PBEsol+DMFT run on Ba2SrRuO6 in I4/m (remark: not the ground state) finished: largest persistent d-electron local moment in the paramagnet = 1.484 μ_B, maximum equal-time d-shell moment = 2.119 μ_B
PBEsol+DMFT run on ordered Fe6GaSi0.5Ge0.5 in I4/mmm finished: largest persistent d-electron local moment in the paramagnet = 2.354 μ_B, maximum equal-time d-shell moment = 2.623 μ_B
PBEsol+DMFT run on CoNi2Zn(110) in P4/mmm, 7.1 Å thick finished: largest persistent d-electron local moment in the paramagnet = 1.704 μ_B, maximum equal-time d-shell moment = 1.891 μ_B
PBEsol+DMFT run on TaTi2O6(001) in P4_2/mnm, 4.5 Å thick finished: largest persistent d-electron local moment in the paramagnet = 0.379 μ_B, maximum equal-time d-shell moment = 1.269 μ_B, m*/m_band = 2.169